| formula | symmetry | case | theory | remark | result |
|---|---|---|---|---|---|
| GaN (0001) face bearing H2O on one in four first-layer Ga atoms and OH on all the others, once Br has displaced 5.7 OH/nm² | - | reaction OH(surface) + HBr(g) → Br(surface) + H2O(g), lateral cell area of 1.05 nm² | r2SCAN+rVV10 | not checked against measurements; a rebuilt layer, which a real surface needn't reach; the polar slab has an unscreened field; the starting surface has a lower form | mean reaction energy (from zero up to this coverage) -0.62 eV; mean reaction energy (from 2.9 per nm² up to this coverage) -0.57 eV |
| Ti | P63/mmc | open step along [1-100] on the (0001) surface, unreconstructed, one layer high, from the vicinal (11-27) surface with terraces 5.1 Å wide, mean of two alternating steps, mean over the Ti atoms with 6 neighbours within 3.41 Å | PBEsol | - | outward displacement from the bulk site (normal to the vicinal surface) -0.26 Å; mean change in its bond lengths from the bulk -3.0 %; centre of its occupied d states (relative to the Fermi level) -0.86 eV |
| gas-phase dissociation Ti(OMe)4(OMe2)⁺ → Ti(OMe)4⁺ + Me2O | - | - | ωB97M-V//ωB97X-D3(BJ) | not checked against measurements | dissociation energy at 0 K 1.10 eV |
| wurtzite-phase Al0.67Sc0.33N(0001) layer between two platinum (111) contacts held at the same potential | - | 8 cation planes thick, ordered alloy with zigzag chains of the rarer cation, fcc Pt strained to fit the film, abrupt single-domain model, with 1 N removed and 1 O added for each outermost cation at its top interface, polarized away from the top interface | PBEsol with a finer k-mesh on r2SCAN+rVV10 geometries | the same calculation in HSE06 missed its lab check | electron barrier (interface that the polarization points away from) 1.50 eV; electron barrier (interface that the polarization points toward) 1.85 eV; hole barrier (interface that the polarization points away from) 1.39 eV; hole barrier (interface that the polarization points toward) 1.05 eV |
| reactant complex of the gas-phase abstraction Ru(Me-amd)2(CO)2 + OH → Ru(CH3NC(CH3)NCH2)(Me-amd)(CO)2 + H2O | - | doublet; Me-amd: N,N'-dimethylacetamidinate | ωB97M-V//ωB97X-D3(BJ) | not checked against measurements | enthalpy at 298 K relative to the separated reactants -31.2 kJ/mol |
| α-Al2O3 | R-3c | magnesium-for-aluminum substitution neighboring a hafnium-for-aluminum substitution (Mg_Al–Hf_Al), charge -1, spin 1/2, about C3 symmetry, nucleus: O with 2 Al at 1.82 Å, 1 Mg at 2.13 Å and 1 Hf at 2.14 Å, 2.14 Å from the atom with the most spin, mean of 3 alike | PBEsol on HSE06 geometries | - | isotropic ¹⁷O hyperfine coupling a -17.6 MHz; axial ¹⁷O hyperfine coupling b (A∥ = a + 2b) -2.12 MHz; quadrupole coupling eQVzz/h of ¹⁷O -2.59 MHz; net spin on the atom (in its Voronoi cell) 0.026 electrons |
| wurtzite BeO with Mg on 16.7% of the cation sites | - | stress-free, one quasi-random Be40Mg8O48 cell, uniform polarization reversal through the layered hexagonal structure | r2SCAN | - | spontaneous polarization (half the charge switched along c) 111.2 μC/cm² |
| monoclinic HfO2 | P21/c | Nb on Hf's site next to a vacancy of O, charge +2, spin 1/2, on the O site with 3 Hf at a mean 2.08 Å, about C1 symmetry, nucleus: O with 1 Nb at 2.02 Å and 3 Hf at 2.17 to 2.30 Å, 2.02 Å from the atom with the most spin | HSE06 | - | isotropic ¹⁷O hyperfine coupling a -8.41 MHz; axial ¹⁷O hyperfine coupling b (A∥ = a + 2b) -3.52 MHz; quadrupole coupling eQVzz/h of ¹⁷O 1.51 MHz; field-gradient asymmetry η 0.88; net spin on the atom (in its Voronoi cell) 0.024 electrons; net s spin on the atom (in its PAW sphere) 0.001 electrons |
| gaseous Ni(tmeda)(OOH)Cl | - | tmeda: tetramethylethylenediamine | ωB97M-V//ωB97X-D3(BJ) | - | energy of the singlet relative to the triplet 41.6 kJ/mol |
| hydroxylated α-cristobalite SiO2(101) (single silanols, 4.9 OH/nm²) | - | band of the O-C stretch of CH3 bonded to O (the higher in wavenumber of 2 such; one mode per cell) at the reacting site after the step O-Hf(OMe)3* → O-HfH(OMe)2* + H2C=O (earlier: Hf(OMe)4 monomer binds at O-H and loses OMe as MeOH), lateral cell size 1.6 nm² | rev-vdW-DF2 | the product may have lower forms | mean length of the stretching bonds 1.425 Å |
| sinoite (Si2N2O) | - | phosphorus-for-silicon substitution neighboring a boron-for-silicon substitution (P_Si–B_Si), lowest-energy configuration for each charge state | DD-r2SCAN | the supercell may bias an open shell's anisotropy; not checked against measurements | lowest principal value of the elastic dipole (positive if it expands the crystal) (charge +1, Fermi level at the valence band top) -20.3 eV; middle principal value of the elastic dipole (positive if it expands the crystal) (charge +1, Fermi level at the valence band top) -14.7 eV; highest principal value of the elastic dipole (positive if it expands the crystal) (charge +1, Fermi level at the valence band top) -12.6 eV |
| dissociation of adsorbed SiCl4 into SiCl3* and Cl* on the Ru/Si-terminated (110) surface of CsCl-type RuSi at an extra Si precoverage of 14.4 nm⁻² | - | simulation cell of 0.97 nm² in the surface plane | optB88-vdW//rev-vdW-DF2 | the same calculation in rev-vdW-DF2 missed its lab check on clean surfaces' barriers; DFT didn't follow the whole path | activation barrier from the adsorbed reactant 0.82 eV; energy of the transition state relative to the gas-phase reactant 0.28 eV |
| amorphous multicomponent oxide with In, Ga and Zn cations in a mole ratio of 1:1:2 | - | O atom (bonded to 2 Ga and 1 Zn; 1.82 Å from the defect) at interstitial H (charge -1; as a hydroxyl; nearest metals Zn at 2.5 Å, Ga at 2.5 Å, Zn at 2.6 Å, Ga at 2.7 Å and Zn at 2.8 Å) | HSE06 on r2SCAN geometries | such values missed their lab check; a learned potential made the glass; metals trap two of the electrons, and in HSE06 such forms are almost never as stable as charge +1; includes a lasting rearrangement of the glass | quadrupole coupling C_Q of ¹⁷O 4.97 MHz |
| antiferrodistortive TiSrO3 | - | cobalt-for-titanium substitution (Co_Ti), total magnetic moment 1 μB for q = 0 and 2 μB for q = -1, metastable configuration at q = -1 | DD-r2SCAN | the spin is unsure; a lower electronic state was found; depends on the cell's size; may include a distortion of the host itself; from an extrapolated curve; such barriers missed their lab check, and real ones can be far lower | classical capture barrier from the configuration-coordinate curves (electron capture at charge 0) 0.29 eV |
| β-Si3N4(0001) with 6.0 NH2/nm² and 6.0 NH/nm² | - | band of the antisymmetric N-H stretch of weakly hydrogen-bonded NH2 bonded to Si (2 modes per cell) at the reacting site after the step N-H* + Mo(NtBu)2(NMe2)2 → N-Mo(NtBu)2(NMe2)* + HNMe2, lateral cell size 1.5 nm² | r2SCAN+rVV10 | such values missed their lab check in r2SCAN+rVV10; the product may have lower forms; rough for a hydrogen-bonded group | anharmonic wavenumber (Morse estimate) 3437 cm-1 |
| V_O–F pair near the orthorhombic Hf0.5Zr0.5O2(100)/amorphous SiO2 heterointerface | - | at a depth of 0.3 Å in orthorhombic Hf0.5Zr0.5O2, measured from interface 2 | HISS | one site in one model; shallow levels aren't counted; the defect moves or rebonds away from this site; includes a wider rearrangement of the stack | stable charge across the gap of orthorhombic Hf0.5Zr0.5O2 1 e |
| normal Si–Si bond carrying an added F atom close to the Si(001)/Si4O5N2 interface | - | depth in a-Si4O5N2 = 0.1 Å, relative to interface 2 | HISS | one site in one model; a lower state of another sort isn't counted; its depth differs with its charge; not checked against measurements | binding energy (positive if bound) relative to a free F atom (charge 0 before and after) 3.73 eV; binding energy (positive if bound) relative to a free F atom (Fermi level at mid-gap of Si) 3.73 eV |
| *CHCF2 → *CCF2 + *H over Rh(100) | - | - | optB88-vdW//rev-vdW-DF2 | the same calculation in rev-vdW-DF2 missed its lab check | activation barrier from the adsorbed reactant 0.49 eV |
| Mo2C | Pbcn | sulfur diffusing interstitially, at the energy minimum S displaces one C atom and sits on its lattice site | RPBE on rescaled r2SCAN geometries | not checked against measurements; the lowest interstitial has a host atom off its site, which may take a high barrier to reach; in the undisturbed crystal it would dissolve less, bind to vacancies more strongly and perhaps move faster; reaching this path from the most stable site may cost more | migration barrier for diffusion in three dimensions (without zero-point energy) 2.47 eV; migration barrier for diffusion in three dimensions (with zero-point energy from r2SCAN) 2.47 eV |
| (2×1)-O phase on Mo(110), with half a monolayer of O in threefold hollow sites | - | one impact of a neutral 50 eV Ar atom, θ = 75°, impact parameters 1.77 Å to O at 1.1 Å above the top and 0.94 Å to O at 1.1 Å above the top, T = 0 K, depth z positive into the slab from the highest host atom, z < 0 above it | r2SCAN molecular dynamics | one trajectory, not a mean | depth of the projectile (at 25.9 fs) -3.44 Å; depth of the projectile (at 30.1 fs) -3.27 Å; depth of the projectile (at 60 fs) -2.58 Å; depth of the projectile (at 71.3 fs) -2.49 Å; depth of the projectile (at 86.7 fs) -2.75 Å; depth of the projectile (at 122.5 fs) -3.75 Å |
| Ge3N4 | P63/m | structure type β-Si3N4, tensile axis ∥ [2-1-10], other σ_ij = 0 | PBEsol | past the peak, where the crystal may have given way | true tensile stress (at 17.2% tensile strain) 27.6 GPa |
| a-GaF3 | - | ligand transfer F* + TiCl4 → Cl* + TiFCl3, which hands Cl to a top Ga atom (originally bonded to 5 F), lateral cell area of 1.39 nm² | ωB97M-V//r2SCAN+rVV10 | not checked against measurements; a ligand has nearly transferred in the adsorbed state; one site of one small amorphous model | adsorption energy before reaction (negative if bound) -1.39 eV |
| ordered In0.5Al0.5P | P-4m2 | rhenium-for-indium substitution (Re_In) | DD-RSH-CAM | - | distance from the Re atom to its nearest neighbour, P (charge +2) 2.31 Å; displacement of the Re atom from the lattice site (charge +2) 0.02 Å; distance from the Re atom to its nearest neighbour, P (charge +1) 2.31 Å; displacement of the Re atom from the lattice site (charge +1) 0.02 Å; distance from the Re atom to its nearest neighbour, P (charge 0) 2.31 Å; displacement of the Re atom from the lattice site (charge 0) 0.02 Å |
| otherwise unpassivated Al0.5Ga0.5N(10-10) surface | - | reaction CH3* + H* → CH4(g) (recombinative desorption) at two bonded surface atoms (Ga-CH3 and N-H), 1.27 nm² slab cell | rev-vdW-DF2//r2SCAN+rVV10 | not checked against measurements; one random arrangement of the alloy | reaction energy (to the separated products) 1.47 eV; reaction energy (to the adsorbed products, before desorption) 1.27 eV; desorption energy of the gaseous product 0.21 eV |